Task: estimate the PBEsol result for Zr<sub>4</sub>Ni<sub>5</sub>Au<sub>3</sub>Sn<sub>4</sub> (space group P-43m) (remark: without LO-TO splitting).
Answer: ω<sub>max</sub>(Γ) 206 1/cm

Task: estimate the HSE06 result for UV2O6 (space group C2/m) (remark: doubtful).
Answer: calculated E<sub>g</sub> 0.00 eV

Q: What does LDA give for YMnPtP<sub>2</sub> (space group I-4m2)?
A: The calculated E<sub>g</sub> is 0.00 eV.

Task: estimate the rVV10 result for C2H5O3Re (space group P21/c) (at 3 GPa) (remark: doubtful: two programs disagree under rVV10).
Answer: hole eff. mass (directional harmonic avg.) 4.700 m₀

Task: estimate the rVV10 result for Sn<sub>2</sub>GeSSe<sub>5</sub> (space group P3m1) (remark: without LO-TO splitting).
Answer: ω<sub>max</sub>(Γ) 279 1/cm

Q: What does DD-RSH-CAM give for PbGeSO<sub>6</sub> (space group P312)?
A: The calculated minimum direct band gap is 5.802 eV.

Q: What does PBEsol give for Fe<sub>5</sub>Al<sub>6</sub> (space group Immm)?
A: The unit-cell parameter a is 3.991 angstrom, the lattice parameter b is 5.900 angstrom, the c-axis lattice parameter is 11.83 angstrom, the mass per unit volume is 5.259 g cm⁻³, the ⟨d<sub>NN</sub>⟩ is 2.435 angstrom and the shortest bond length from Al to its first coordination sphere is 2.422 angstrom.

Q: What does PET-OMAD-S (machine-learned potential) give for CsKNa<sub>2</sub>Zn<sub>4</sub>P<sub>4</sub> (space group I4mm)?
A: The modulus of rigidity (Hill average) is 14.85 GPa, the polycrystalline Young's modulus (Hill) is 37.35 GPa, the C<sub>11</sub> is 66.36 GPa, the C<sub>12</sub> is 25.38 GPa, the C<sub>13</sub> is 10.86 GPa and the C<sub>33</sub> is 29.01 GPa.

Task: estimate the WC result for In2B2As3Bi (space group Fmm2).
Answer: D(E) averaged from about 0.2 eV below to about 0.2 eV above E<sub>F</sub> 0.430 states/eV per atom

Task: estimate the rVV10 result for WMo<sub>3</sub>S<sub>7</sub>Se (space group P3m1).
Answer: ΔH<sub>f</sub> -0.90 eV per atom

Task: estimate the SOGGA result for Mn<sub>2</sub>PtIn (space group F-43m).
Answer: average volume per atom 15.2 Å3/atom

Q: What does GAM give for Sr<sub>2</sub>RhFeGe<sub>2</sub> (space group P-4m2)?
A: The ΔH<sub>f</sub> is -0.11 eV per atom.

Q: What does PBEsol give for Bi<sub>2</sub>SbSe<sub>4</sub> (space group Imma)?
A: The calculated E<sub>g</sub> is 0.00 eV.

Q: What does r2SCAN give for In<sub>2</sub>Al<sub>6</sub>As<sub>7</sub>P (space group P3m1)?
A: The ΔH<sub>f</sub> is -0.55 eV per atom.

Task: estimate the PBEsol result for lithium niobate-type ZnGeO<sub>3</sub> (under biaxial strain of -1.6% in the (11-20) plane).
Answer: calculated minimum direct band gap 1.784 eV

Task: estimate the vdW-DF result for Ti<sub>2</sub>CrIr<sub>2</sub>CuGa<sub>2</sub> (space group P-4m2).
Answer: D(E) averaged from about 0.2 eV below to about 0.2 eV above E<sub>F</sub> 0.535 states/eV per atom, spin polarisation near the Fermi level -42.83 % and highest spin magnetic moment among all atomic sites 1.438 Bohr magnetons